Calculated properties

crystal; space group; system; method; remark; result
Nd8YCr7O24; P-1; (20-3) surface; r2SCAN+U; -; surface energy γ 1.50 J/m^2
Cd1 Ir1 O6 Sr2; P2₁/c, no. 14; -; r2SCAN; -; "crystallographic density Dx 7.05 g/cm³; formation energy ΔEcp relative to the most competing phases -28 meV/atom; cohesive energy per atom 4.82 eV/atom"
Ca1 Se2 Tl2; Ibam, no. 72; -; HSE06; -; "computed minimum direct band gap 1.65 eV; computed band gap including spin-orbit coupling 1.46 eV"
Al5 Ir3 La2; Ibam, no. 72; (010) surface; r2SCAN; on (010), O next to Al and La, H to Al, Ir and La; "activation barrier Ea for H₂O(ads) dissociation calculated with the r2SCAN functional 0.36 eV; energy of the H₂O dissociation transition state with the r2SCAN functional -0.386 eV"
Al2 Ga3 La3 O14 Sn1; P321, no. 150; -; r2SCAN; -; ΔEf -2.91 eV/atom
La2 N1 Sb1; P4/nmm, no. 129; -; r2SCAN+rVV10; -; ΔEf -1.61 eV/atom
Au1 In3 O6; C2/m, no. 12; (001) surface; r2SCAN; -; surface energy γ 0.38 J/m^2
YNiO3; Pnma; (100) surface; r2SCAN; -; surface energy γ 1.59 J/m^2
B2 Fe2 Ta1; Pmc2₁, no. 26; -; r2SCAN; -; average volume per atom 10.0 Å3/atom
Cr5 W3; Amm2, no. 38; (111) surface; r2SCAN; -; surface energy γ 2.98 J/m^2
Mg1 Na1 P1; P4/nmm, no. 129; -; r2SCAN+rVV10; -; average volume per atom 21.1 Å3/atom
Fe3 Ir1 Ti2; P6₃/mmc, no. 194; -; r2SCAN; -; "modulus of rigidity 76 GPa; Young's modulus (Y) 196 GPa"